First-principles data

Calculations on fcc elemental chromium with WC (remark: doubtful: it includes the strain energy of another functional's geometry) yield an energy relative to bcc of 411.8 meV per atom.